Calculated properties

We ran TM on ScGa2AlN4 (space group P2/m, #10) and found that its electron band mass is 0.30 m_0.
When Zr3GeO8 (space group I-42m, #121) (+2% biaxial strain in the (110) plane) is calculated with PBEsol, the total (electronic + ionic) dielectric constant is 25.5.
We ran HSE06 on TaRuCo (space group P63/mmc, #194) (at 9 GPa) (remark: without LO-TO splitting) and found that its highest optical phonon frequency at Γ is 301 cm⁻¹.
We ran LDA on InSnBi (space group F-43m, #216) and found that its calculated VBM–CBM gap is 0.00 eV.
When InGa3PAs3 (space group Amm2, #38) is calculated with PBEsol (remark: without LO-TO splitting), the highest optical phonon frequency at Γ is 312 cm⁻¹.
We ran r2SCAN+rVV10 on MgCuIn (space group I4mm, #107) (remark: doubtful: it includes the strain energy of another functional's geometry) and found that its heat of formation is -0.01 eV atom⁻¹.
When CsC2 (space group I4/mmm) is calculated with r2SCAN, the electronic DOS in a window of about ±0.2 eV centered on the Fermi energy is 0.857 states/eV per atom, the mean carrier speed at the Fermi energy is 2.679 10⁵ m/s, the direction-averaged ωp is 2.671 eV, the in-plane Drude plasma frequency is 0.523 eV, the unscreened plasma frequency along c is 4.567 eV and the (ρλ)_avg over directions is 22.81 10⁻¹⁶ Ω m².
When TiMoN (space group P4/nmm, #129) is calculated with r2SCAN (remark: without LO-TO splitting), the highest optical phonon frequency at Γ is 619 cm⁻¹.
When HfTaNbC2 (space group Imm2, #44) (-1% biaxial strain in the (001) plane) is calculated with PBEsol (remark: without LO-TO splitting), the highest optical phonon frequency at Γ is 671 cm⁻¹.
We ran GW (G0W0 from PBEsol) on Na2HfI6 (space group R-3, #148) and found that its calculated VBM–CBM gap is 3.81 eV.
When LuNbO4 (space group C2/m) is calculated with HSE06, the calculated direct gap Eg,dir is 5.346 eV.
When LiO (lithium peroxide) (space group P42/mnm, #136) (+1.6% uniaxial strain along [100], other dimensions held) is calculated with r2SCAN, the elastic strain energy is 0.394 meV/atom and the uniaxial stress (+ tensile, − compressive) is 0.837 GPa.